Computed values

| crystal | symmetry | theory | density [g/cm³] | mean distance to the nearest neighbour [Å] | lattice constant a [Å] | lattice constant b [Å] | lattice constant c [Å] | β of the conventional cell [°] |
|---|---|---|---|---|---|---|---|---|
| ordered Sn0.75Si1.25C | Pm | DFT-r2SCAN | 4.683 | 2.004 | 5.833 | 2.920 | 11.54 | 100.7 |